Calculated properties

Q: What does GGA-PBEsol give for rhombohedral Y-Ti-Al compound Y2TiAl3 (space group R-3m) (wavelength: 555, thickness: 10)?
A: The b* is 3, the chroma C* is 3, the solar absorptance of a flat surface is 43 %, the daylight transmittance at a film thickness of 10 nm is 23 %, the hyperbolic bandwidth is 0.00 eV and the polarization-dependent reflectance difference (555 nm) is 6 points.

Task: estimate the r²SCAN+rVV10 result for trigonal scandium bromide (ScBr2) (space group P-3m1) (wavelength: 633, thickness: 10).
Answer: b* 5, chroma C* 29, solar absorptance of a flat surface 61 %, luminous transmittance T_lum at a film thickness of 10 nm 96 % and hyperbolic bandwidth 1.57 eV

Q: What does GGA-PBEsol give for cubic Pd-Cu-Zn compound PdCuZn2 (space group Fm-3m) (wavelength: 633, thickness: 10)?
A: The b* is 31, the chroma C* is 31, the solar absorptance of a flat surface is 18 %, the daylight transmittance at a film thickness of 10 nm is 63 %, the hyperbolic bandwidth is 0.00 eV and the polarization-dependent reflectance difference (633 nm) is 0 points.

Task: estimate the r2SCAN meta-GGA result for orthorhombic potassium copper sulfide (KCu2S2) (space group Imm2) (wavelength: 633, thickness: 10).
Answer: b* 45, chroma C* 62, solar absorptance of a flat surface 60 %, luminous transmittance T_lum at a film thickness of 10 nm 96 % and hyperbolic bandwidth 1.90 eV

Task: estimate the GGA-PBEsol result for cubic indium tungsten oxide (InWO3) (space group Pm-3m) (wavelength: 633, thickness: 200).
Answer: b* 11, chroma C* 14, solar absorptance of a flat surface 54 %, daylight transmittance at a film thickness of 200 nm 0.0 %, hyperbolic bandwidth 0.00 eV and polarization-dependent reflectance difference (633 nm) 0 points

Task: estimate the GGA-PBEsol result for monoclinic Ti4CNF4 (space group P2/m) (wavelength: 633, thickness: 10).
Answer: b* 7, chroma C* 7, solar absorptance of a flat surface 44 %, daylight transmittance at a film thickness of 10 nm 44 %, hyperbolic bandwidth 1.50 eV and polarization-dependent reflectance difference (633 nm) 9 points

Q: What does r2SCAN meta-GGA give for tetragonal silver oxide (Ag44O15) (space group P-42m) (wavelength: 555, thickness: 200)?
A: The b* is -10, the chroma C* is 20, the solar absorptance of a flat surface is 59 %, the daylight transmittance at a film thickness of 200 nm is 6 %, the hyperbolic bandwidth is 0.36 eV and the polarization-dependent reflectance difference (555 nm) is 3 points.

Q: What does GGA-PBEsol give for B2 nickel beryllide (wavelength: 555, thickness: 10)?
A: The b* is 4, the chroma C* is 4, the solar absorptance of a flat surface is 34 %, the daylight transmittance at a film thickness of 10 nm is 28 %, the hyperbolic bandwidth is 0.00 eV and the polarization-dependent reflectance difference (555 nm) is 0 points.

Q: What does GGA-PBEsol give for tetragonal sodium strontium nickel germanide (Na3SrNiGe) (space group P4/nmm) (wavelength: 633, thickness: 10)?
A: The b* is 13, the chroma C* is 13, the solar absorptance of a flat surface is 27 %, the daylight transmittance at a film thickness of 10 nm is 65 %, the hyperbolic bandwidth is 0.00 eV and the polarization-dependent reflectance difference (633 nm) is 18 points.

Q: What does r2SCAN meta-GGA give for rhombohedral K-Ba-Pt compound K2Ba2Pt (space group R-3m) (wavelength: 633, thickness: 10)?
A: The b* is 30, the chroma C* is 30, the solar absorptance of a flat surface is 47 %, the luminous transmittance T_lum at a film thickness of 10 nm is 74 % and the hyperbolic bandwidth is 0.00 eV.

Task: estimate the GGA-PBEsol result for tetragonal potassium nickel arsenide (KNi2As2) (space group I4/mmm) (wavelength: 633, thickness: 10).
Answer: b* 10, chroma C* 15, solar absorptance of a flat surface 49 %, daylight transmittance at a film thickness of 10 nm 50 %, hyperbolic bandwidth 0.00 eV and polarization-dependent reflectance difference (633 nm) 21 points

Task: estimate the GGA-PBEsol result for tetragonal Y-Pt-Al compound YPt2Al2 (space group I4/mmm) (wavelength: 633, thickness: 10).
Answer: b* 20, chroma C* 20, solar absorptance of a flat surface 32 %, daylight transmittance at a film thickness of 10 nm 40 %, hyperbolic bandwidth 0.00 eV and polarization-dependent reflectance difference (633 nm) 2 points

Q: What does r²SCAN+rVV10 give for CsPdH4 (space group Cmcm) (wavelength: 633, thickness: 10)?
A: The b* is 20, the chroma C* is 27, the solar absorptance of a flat surface is 69 %, the luminous transmittance T_lum at a film thickness of 10 nm is 93 % and the hyperbolic bandwidth is 1.84 eV.

Task: estimate the r2SCAN meta-GGA result for trigonal lithium aluminum nitride (Li8AlN) (space group P3m1) (wavelength: 800, thickness: 10).
Answer: b* 5, chroma C* 6, solar absorptance of a flat surface 7 %, daylight transmittance at a film thickness of 10 nm 82 %, hyperbolic bandwidth 0.00 eV and polarization-dependent reflectance difference (800 nm) 1 points

Task: estimate the r2SCAN meta-GGA result for Pd8Pt11Zn5 (space group P4/mmm).
Answer: b* 5, minimum ħω_p over polarizations 3.35 eV, solar absorptance of a flat surface 27 %, −Re(ε)/Im(ε) at a wavelength of 633 nm 0.80, power reflection coefficient at 633 nm 71 % and daylight transmittance at a film thickness of 10 nm 24 %

Q: What does r2SCAN meta-GGA give for rhombohedral lithium copper arsenide (Li15Cu8As6) (space group R-3m) (wavelength: 633, thickness: 10)?
A: The b* is 9, the chroma C* is 11, the solar absorptance of a flat surface is 60 %, the daylight transmittance at a film thickness of 10 nm is 34 %, the hyperbolic bandwidth is 0.00 eV and the polarization-dependent reflectance difference (633 nm) is 7 points.

Task: estimate the GGA-PBEsol result for half-Heusler MgNiSb (wavelength: 250, thickness: 10).
Answer: b* -28, chroma C* 31, solar absorptance of a flat surface 45 %, daylight transmittance at a film thickness of 10 nm 63 %, hyperbolic bandwidth 0.00 eV and polarization-dependent reflectance difference (250 nm) 0 points

Q: What does GGA-PBEsol give for orthorhombic Ca-Mg-Pd compound CaMg5Pd2 (space group Amm2) (wavelength: 532, thickness: 10)?
A: The b* is 13, the chroma C* is 13, the solar absorptance of a flat surface is 20 %, the daylight transmittance at a film thickness of 10 nm is 45 %, the hyperbolic bandwidth is 0.00 eV and the polarization-dependent reflectance difference (532 nm) is 3 points.

Task: estimate the GGA-PBEsol result for hexagonal barium molybdenum nitride (BaMo2N4) (space group P6322) (wavelength: 555, thickness: 200).
Answer: b* -7, chroma C* 23, solar absorptance of a flat surface 55 %, daylight transmittance at a film thickness of 200 nm 4 %, hyperbolic bandwidth 0.02 eV and polarization-dependent reflectance difference (555 nm) 6 points

Q: What does GGA-PBEsol give for cubic Li-Mg-Cd-Sn compound LiMgCdSn (space group F-43m) (wavelength: 250, thickness: 10)?
A: The b* is 12, the chroma C* is 12, the solar absorptance of a flat surface is 22 %, the daylight transmittance at a film thickness of 10 nm is 27 %, the hyperbolic bandwidth is 0.00 eV and the polarization-dependent reflectance difference (250 nm) is 0 points.

Task: estimate the GGA-PBEsol result for monoclinic calcium hafnium sulfide (CaHf2S4) (space group P2/m) (wavelength: 633, thickness: 10).
Answer: b* -21, chroma C* 21, solar absorptance of a flat surface 56 %, daylight transmittance at a film thickness of 10 nm 71 %, hyperbolic bandwidth 0.95 eV and polarization-dependent reflectance difference (633 nm) 25 points

Task: estimate the GGA-PBEsol result for ZrSiTe (space group P4/nmm) (wavelength: 633, thickness: 10).
Answer: b* -2, chroma C* 2, solar absorptance of a flat surface 49 %, daylight transmittance at a film thickness of 10 nm 24 %, hyperbolic bandwidth 0.00 eV and polarization-dependent reflectance difference (633 nm) 5 points

Task: estimate the GGA-PBEsol result for orthorhombic Ra-Au compound RaAu (space group Cmcm) (wavelength: 633, thickness: 10).
Answer: b* 8, chroma C* 9, solar absorptance of a flat surface 47 %, daylight transmittance at a film thickness of 10 nm 41 %, hyperbolic bandwidth 0.00 eV and polarization-dependent reflectance difference (633 nm) 8 points

Task: estimate the GGA-PBEsol result for tetragonal Mg-Cd compound Mg2Cd (space group I4/mmm) (wavelength: 633, thickness: 10).
Answer: b* 0.00, chroma C* 1, solar absorptance of a flat surface 10 %, daylight transmittance at a film thickness of 10 nm 24 %, hyperbolic bandwidth 0.00 eV and polarization-dependent reflectance difference (633 nm) 3 points